Computed values

crystal & space group & system & method & remark & surface energy [J/m²] & experiment \\
\hline
NbHfCN & P3m1 & (11$\bar{2}$0) facet, 9.3 Å thick & GGA-PBEsol & - & 3.41 & - \\
Zr$_3$CN$_2$ & Immm & (010) facet, 4.6 Å thick & optB88-vdW & doubtful: it includes the strain energy of another functional's geometry & 1.88 & - \\
RuGeO$_4$ & Cmmm & (010) facet, 9.5 Å thick & GGA-PBE & doubtful: it includes the strain energy of another functional's geometry & 1.31 & - \\
HfVN2 & Pmmn & (001) surface, 10.2 Å film & r²SCAN & - & 2.56 & - \\
CsInI2(10-10) & #164 & 13.4 Å thin film & PET-OMAD-S (machine-learned potential) & - & 0.08 & - \\
GeSiO4 & P21/c & (010) surface, 10.9 Å film & GGA-PBE & - & 0.82 & - \\
TaHf & R$\bar{3}$m & (11$\bar{2}$0) facet, 10.6 Å thick & GGA-PBEsol & - & 2.11 & - \\
CdPbSSe & R3m & (11$\bar{2}$0) facet, 8.3 Å thick & GGA-PBE & doubtful: it includes the strain energy of another functional's geometry & 0.21 & - \\
PbBa & Cmcm & (010) facet, 19.4 Å thick & PET-MAD-S 1.6 (machine-learned potential) & - & 0.29 & - \\
nisbite (nickel diantimonide) & - & (010) facet, 12.7 Å thick & MACE-MPA-0 (machine-learned potential) & - & 0.60 & - \\
Sc2AlInN4 & Cm & (010) surface, 6.3 Å film & GGA-PBEsol & - & 2.21 & - \\
AuAgSSe & R3m & (11$\bar{2}$0) facet, 4.0 Å thick & PW91 & doubtful: it includes the strain energy of another functional's geometry & 0.05 & - \\
RuNiSi2 & P4/mmm & (110) surface, 4.1 Å film & GGA-PBEsol & - & 1.37 & - \\
zinc-blende ZnS & F-43m & (110) surface, 7.6 Å film & GGA-PBE & doubtful: it includes the strain energy of another functional's geometry & 0.41 & - \\
IrO2 & P42/mnm & (100) surface, 11.3 Å film & DFT-LDA & doubtful: it includes the strain energy of another functional's geometry & 2.55 & - \\
ZnSiN2 & R-3m & (11-20) surface, 7.1 Å film & DFT-LDA & doubtful: it includes the strain energy of another functional's geometry & 2.90 & - \\
PbCdSTe & R3m & (11$\bar{2}$0) facet, 8.4 Å thick & MACE-MPA-0 (machine-learned potential) & - & 0.11 & - \\
columbite titanium(IV) oxide & - & (001) facet, 4.9 Å thick & GGA-PBEsol & - & 1.04 & TiO2 (rutile, P42/mnm): mean surface energy = 2.2 J/m² (calorimetry) \\
LiMgP & P$\bar{6}$2m & (10$\bar{1}$0) facet, 11.3 Å thick & RPBE & doubtful: it includes the strain energy of another functional's geometry & 0.79 & - \\
Pt2Mo-type Ni$_2$V & - & (001) facet, 3.8 Å thick & GGA-PBEsol & - & 3.10 & - \\
ordered Hf$_{0.5}$Zr$_{0.5}$O$_2$ & P2$_1$ & (100) facet, 10.1 Å thick & LAK & doubtful: it includes the strain energy of another functional's geometry & 2.11 & - \\
w-aluminium nitride & - & (10$\bar{1}$0) facet, 13.5 Å thick & PET-MAD-S 1.6 (machine-learned potential) & - & 2.36 & - \\
HfTiO4 & P21 & (100) surface, 14.6 Å film & GGA-PBE & doubtful: it includes the strain energy of another functional's geometry & 1.26 & - \\
CuPt-ordered Ga2AsSb & R3m & (11-20) surface, 10.4 Å film & PBE+D3(BJ) & doubtful: it includes the strain energy of another functional's geometry & 0.69 & - \\